HSE06 hybrid DFT predicts that the Cl_{O}–F_{O} pair in monoclinic zirconium dioxide (P2₁/c, No. 14) (charge -1, spin 1/2, on the O site with 3 Zr at a mean 2.09 Å and the O site with 3 Zr at a mean 2.09 Å, about C1 symmetry, nucleus: Zr with 7 O at 2.06 to 2.26 Å, 3.19 Å from the atom with the most spin) (remark: hardly checked against measurements for such a metal; this charge is never the stable one; much of the isotropic part may be the PAW potential's error; the isotropic part is numerically unsure by about 3 MHz; the orbital term is left out, and may be large; the isotropic part lacks core polarization) has a principal ⁹¹Zr hyperfine value (smallest in size) of 12.6 MHz, a principal ⁹¹Zr hyperfine value (middle in size) of 27.7 MHz and a principal ⁹¹Zr hyperfine value (largest in size) of 32.4 MHz.
HSE06 hybrid DFT gives C on O's site next to La on Zr's site in HfZrO4 (Pc) (polar orthorhombic phase, Hf and Zr in alternate (001) planes, charge 0, spin 1/2, on the O site with 1 Hf and 2 Zr at a mean 2.11 Å, about C1 symmetry, nucleus: Zr with 7 O at 2.00 to 2.45 Å and 1 C at 2.18 Å, 2.18 Å from the atom with the most spin) (remark: the isotropic part is numerically unsure by about 3 MHz; the isotropic part lacks core polarization) a principal ⁹¹Zr hyperfine value (smallest in size) of -3.40 MHz, a principal ⁹¹Zr hyperfine value (middle in size) of -5.42 MHz and a principal ⁹¹Zr hyperfine value (largest in size) of -17.0 MHz.